{"compound": "α-cristobalite SiO2(101) surface with a single-silanol density of 4.9 nm⁻²", "system": "reaction O-Sb(OEt)2* + H2O → O-Sb(OH)(OEt)* + EtOH (co-reactant's ligand exchange; following O-H* + Sb(OEt)3 → O-Sb(OEt)2* + EtOH; the grafted Sb is bonded to one O of the surface), cell cross-section 1.63 nm² parallel to the surface", "method": "ωB97M-V//r2SCAN+rVV10", "remark": "not checked against measurements", "adsorption energy before reaction (negative if bound) [eV]": -0.72, "reaction energy (from the separated reactants to the separated products) [eV]": 0.28, "reaction energy (from the separated reactants to the separated products, at the best site found) [eV]": 0.15, "reaction energy (from the separated reactants to the adsorbed products, before desorption) [eV]": 0.16, "desorption energy of the gaseous product [eV]": 0.12}
{"compound": "H-terminated Ge(100)-(2×1) (one H per dimer atom)", "system": "etch step (*Ge)2(*GeH)GeCl + H2O(g) → (*Ge)2GeCl(OH) + *GeH2 (H2O breaking the Ge-Ge dimer bond), computational cell spanning 1.28 nm² in the surface plane", "method": "RPBE//r2SCAN+rVV10", "remark": "not checked against measurements", "adsorption energy before reaction (negative if bound) [eV]": 0.00, "reaction energy (from the separated reactants to the product) [eV]": 0.55}
{"compound": "H-terminated Si(100)-(2×1) with one H per dimer atom", "system": "reaction Si-H* + Al(OMe)3 → Si-Al(OMe)2* + MeOH (ligand exchange on a hydrogen-ended surface), calculated in a cell of 1.18 square nanometers", "method": "r2SCAN+rVV10", "remark": "not checked against measurements", "adsorption energy before reaction (negative if bound) [eV]": -0.62, "reaction energy (from the separated reactants to the separated products) [eV]": 0.65, "reaction energy (from the separated reactants to the adsorbed products, before desorption) [eV]": -0.62, "desorption energy of the gaseous product [eV]": 1.27}